Calculated properties

tetragonal MoSi2 (space group #139), brittle cleavage along a (001) sheet of As solutes occupying Si lattice sites, C11b structure, 2.44 As per nm² or 1 per 4 primitive cells of the plane, charge-neutral cell, cleaved between atomic planes 1.33 Å apart, Si-terminated on both sides by r2SCAN (remark: not checked against measurements) → change in the relaxed work of separation per As atom (its segregation energy from the crystal to the new surface, negative if it embrittles) -1.65 eV, relative change in the relaxed work of separation (from the pure crystal's) -13.1 %, relaxed work of separation (both faces together) 4.28 J/m²